First-principles data

With r²SCAN+rVV10, we obtain for FrTl$_{5}$Cl$_{6}$ [C2/m] an electron effective mass in a direction tilted 9 degrees from the c axis of 0.54 m0, an effective mass of electrons at an angle of 9° to the normal of the (100) plane of 0.68 m0 and an electron effective mass m$_{e}$* along the b direction of 0.71 m0.
Calculations on Bi$_{3}$MoO$_{7}$ [C2] with r²SCAN+U yield an electron effective mass m$_{e}$* along the b direction of 2.4 m0, a m$_{e}$* along a of 3.3 m0 and a m$_{e}$* (⊥ ab) of 13 m0.